r²SCAN+rVV10 gives EuRuB [P4/nmm, No. 129] a magnitude of e²qQ/h at the Ru site of 190 MHz, a highest zero-field quadrupole resonance frequency of the Ru nuclei of 56.9 MHz, a Vzz at the B nucleus of 1.61 ×10²¹ V/m², an EFG asymmetry (B) of 0.00, a magnitude of e²qQ/h at the B site of 1.58 MHz and a highest zero-field quadrupole resonance frequency of the B nuclei of 0.792 MHz.
DFT-r2SCAN gives double perovskite Sr2InOsO6 a magnitude of e²qQ/h at the In site of 15.6 MHz and a highest zero-field quadrupole resonance frequency of the In nuclei of 2.52 MHz.
r²SCAN+rVV10 predicts that C13H10Br2N2 [C2/c] has a magnitude of e²qQ/h at the Br site of 564 MHz and a highest zero-field quadrupole resonance frequency of the Br nuclei of 282 MHz.
DFT-r2SCAN predicts that Pt3CuZn2 [P4/mmm] has a magnitude of e²qQ/h at the Zn site of 7.10 MHz and a highest zero-field quadrupole resonance frequency of the Zn nuclei of 2.13 MHz.
DFT-r2SCAN predicts that KInF3 [C2/m, No. 12] has a magnitude of e²qQ/h at the In site of 355 MHz and a highest zero-field quadrupole resonance frequency of the In nuclei of 59.1 MHz.
DFT-r2SCAN gives ScMgZrIn [Pmmm] a magnitude of e²qQ/h at the Mg site of 7.15 MHz, a highest zero-field quadrupole resonance frequency of the Mg nuclei of 2.03 MHz, a Vzz at the Zr nucleus of 2.05 ×10²¹ V/m², an EFG asymmetry (Zr) of 0.68, a magnitude of e²qQ/h at the Zr site of 8.71 MHz and a highest zero-field quadrupole resonance frequency of the Zr nuclei of 2.43 MHz.
DFT-r2SCAN gives NaScS2 [R-3m, No. 166] a magnitude of e²qQ/h at the Sc site of 1.43 MHz, a highest zero-field quadrupole resonance frequency of the Sc nuclei of 0.307 MHz, a Vzz at the S nucleus of -0.155 ×10²¹ V/m², an EFG asymmetry (S) of 0.00, a magnitude of e²qQ/h at the S site of 0.259 MHz and a highest zero-field quadrupole resonance frequency of the S nuclei of 0.130 MHz.
r²SCAN+rVV10 predicts that Rb2CuTaTe4 [Fddd, No. 70] has a magnitude of e²qQ/h at the Cu site of 7.84 MHz, a highest zero-field quadrupole resonance frequency of the Cu nuclei of 3.97 MHz, a Vzz at the Ta nucleus of -9.19 ×10²¹ V/m², an EFG asymmetry (Ta) of 0.40, a magnitude of e²qQ/h at the Ta site of 705 MHz and a highest zero-field quadrupole resonance frequency of the Ta nuclei of 149 MHz.
DFT-r2SCAN predicts that Ca2Zn3Ga4Al [P-4m2, No. 115] has a magnitude of e²qQ/h at the Al site of 4.67 MHz and a highest zero-field quadrupole resonance frequency of the Al nuclei of 1.40 MHz.
DFT-r2SCAN gives Ni2GaGe [P2_1, No. 4] a magnitude of e²qQ/h at the Ge site of 34.2 MHz and a highest zero-field quadrupole resonance frequency of the Ge nuclei of 5.69 MHz.
DFT-r2SCAN predicts that Ag9Zn2Al [P4/mmm] has a magnitude of e²qQ/h at the Al site of 0.673 MHz and a highest zero-field quadrupole resonance frequency of the Al nuclei of 0.202 MHz.
DFT-r2SCAN predicts that CaScAu2 [P4/mmm] has a magnitude of e²qQ/h at the Sc site of 7.92 MHz and a highest zero-field quadrupole resonance frequency of the Sc nuclei of 1.70 MHz.
DFT-r2SCAN gives MgTiIn2 [P4/mmm, No. 123] a magnitude of e²qQ/h at the Ti site of 15.2 MHz, a highest zero-field quadrupole resonance frequency of the Ti nuclei of 3.20 MHz, a Vzz at the In nucleus of -8.86 ×10²¹ V/m², an EFG asymmetry (In) of 0.12, a magnitude of e²qQ/h at the In site of 165 MHz and a highest zero-field quadrupole resonance frequency of the In nuclei of 27.5 MHz.
DFT-r2SCAN gives LaMg2Sn [P4/mmm, No. 123] a magnitude of e²qQ/h at the Mg site of 4.12 MHz, a highest zero-field quadrupole resonance frequency of the Mg nuclei of 1.16 MHz, a Vzz at the Sn nucleus of 19.3 ×10²¹ V/m² and an EFG asymmetry (Sn) of 0.00.
r²SCAN+U predicts that BiMnO(PO4) [P-1] has a magnitude of e²qQ/h at the Mn site of 26.7 MHz, a highest zero-field quadrupole resonance frequency of the Mn nuclei of 7.88 MHz, a Vzz at the P nucleus of -1.05 ×10²¹ V/m² and an EFG asymmetry (P) of 0.84.
DFT-r2SCAN gives CaMg3Zn3 [P6_3/m, No. 176] a magnitude of e²qQ/h at the Mg site of 1.48 MHz, a highest zero-field quadrupole resonance frequency of the Mg nuclei of 0.426 MHz, a Vzz at the Zn nucleus of 4.97 ×10²¹ V/m², an EFG asymmetry (Zn) of 0.64, a magnitude of e²qQ/h at the Zn site of 14.6 MHz and a highest zero-field quadrupole resonance frequency of the Zn nuclei of 4.11 MHz.